First-principles data

When inverse Heusler Fe2CoGe (calculated at 300 K) is calculated with r2SCAN meta-GGA, the phonon frequency below which 50% of the heat is carried is 142 1/cm and the phonon frequency below which 90% of the heat is carried is 231 1/cm.